Simulation summary

[hybrid DFT (HSE06)] Si₂CN₄ (Aea2), Zn_C: distance between Zn and its nearest neighbor N in the +2 charge state = 1.91 Å, off-center displacement of Zn (charge state +2) = 1.64 Å, distance between Zn and its nearest neighbor N in the +1 charge state = 1.88 Å, off-center displacement of Zn (charge state +1) = 1.52 Å, distance between Zn and its nearest neighbor N in the -1 charge state = 1.76 Å, off-center displacement of Zn (charge state -1) = 0.65 Å